Computed values

rev-vdW-DF2 run on the reaction Si2H6* → SiH3SiH2* + H* on Ru(10-15) precovered with 2.4 Me-amd per nm², 1.69 nm² cell, Me-amd: N,N'-dimethylacetamidinate finished: d_TS(Si-H), breaking bond = 2.34 Å, TS imaginary mode frequency with a frozen slab (absolute value) = 320 cm-1, net atomic Bader charges summed over the adsorbate in the transition state = 0.32 e, zero-point energy correction to the forward activation energy = -0.06 eV
rev-vdW-DF2 run on SiH2Cl2* → SiHCl2* + H* step on a NiSi(111) slab with Ni/Si termination and 0.6 iPr-dad per nm² already adsorbed, 1.54 nm² cell, iPr-dad: 1,4-diisopropyl-1,4-diazabutadiene finished: d_TS(Si-H), breaking bond = 1.58 Å, TS imaginary mode frequency with a frozen slab (absolute value) = 43 cm-1, net atomic Bader charges summed over the adsorbate in the transition state = -0.15 e, zero-point energy correction to the forward activation energy = -0.01 eV
rev-vdW-DF2 run on H loss from SiH3CH3* to give SiH2CH3* and H* on the Si-terminated (111) facet of CoSi2 already carrying 16.1 Si adatoms per nm², lateral cell area: 1.12 nm² finished: d_TS(Si-H), breaking bond = 1.77 Å, TS imaginary mode frequency with a frozen slab (absolute value) = 590 cm-1, net atomic Bader charges summed over the adsorbate in the transition state = -0.15 e, zero-point energy correction to the forward activation energy = -0.09 eV
rev-vdW-DF2 run on hydrogen transfer to the surface (SiH3N(CH3)2* → SiH2N(CH3)2* + H*) on tetragonal MoSi2(112) with Si termination and an initial Si adatom density of 16.9 nm⁻², lateral cell area: 1.24 nm² (remark: the layer has a lower arrangement that the search missed; the surface itself rearranges; the layer rearranges into a lower form than its reference) finished: d_TS(Si-H), breaking bond = 1.65 Å, TS imaginary mode frequency with a frozen slab (absolute value) = 193 cm-1, net atomic Bader charges summed over the adsorbate in the transition state = -0.43 e, zero-point energy correction to the forward activation energy = -0.09 eV
rev-vdW-DF2 run on SiH2I2* → SiHI2* + H* step on Si-terminated t-WSi2(112) at a N(CH3)2 precoverage of 4.0 nm⁻², lateral cell area: 1.24 nm² (remark: the barrier may be too low, as DFT didn't follow the whole path) finished: d_TS(Si-H), breaking bond = 2.07 Å, TS imaginary mode frequency with a frozen slab (absolute value) = 283 cm-1, net atomic Bader charges summed over the adsorbate in the transition state = -0.56 e, zero-point energy correction to the forward activation energy = -0.13 eV
rev-vdW-DF2 run on H loss from SiHI* to give SiI* and H* on the Si-terminated (210) facet of HfSi (axis convention b < c < a) finished: d_TS(Si-H), breaking bond = 2.12 Å, TS imaginary mode frequency with a frozen slab (absolute value) = 774 cm-1, net atomic Bader charges summed over the adsorbate in the transition state = -0.73 e, zero-point energy correction to the forward activation energy = -0.09 eV
rev-vdW-DF2 run on reaction SiH3N(CH3)2* → SiH2N(CH3)2* + H* on Si-terminated TaSi2(10-12) precovered with 7.9 CH3O per nm², lateral cell area: 1.53 nm² (remark: the layer has a lower arrangement that the search missed; the surface itself rearranges; counts from the reactant's rearranged layer; the top may be too high, as its layer is in a higher form than the reactant's; the search may have missed a lower arrangement of the layer; may include a further rebuilding of the surface) finished: d_TS(Si-H), breaking bond = 2.19 Å, TS imaginary mode frequency with a frozen slab (absolute value) = 284 cm-1, net atomic Bader charges summed over the adsorbate in the transition state = -0.91 e, zero-point energy correction to the forward activation energy = 0.00 eV
rev-vdW-DF2 run on surface reaction Si2H6_ad → SiH3SiH2_ad + H_ad on Si-terminated Mo3Si(110) in the presence of 17.7 coadsorbed F per nm², lateral cell area: 1.35 nm² (remark: the surface itself rearranges; the layer rearranges into a higher form than its reference, and a lower one may exist) finished: d_TS(Si-H), breaking bond = 2.47 Å, TS imaginary mode frequency with a frozen slab (absolute value) = 561 cm-1, net atomic Bader charges summed over the adsorbate in the transition state = -0.09 e, zero-point energy correction to the forward activation energy = 0.00 eV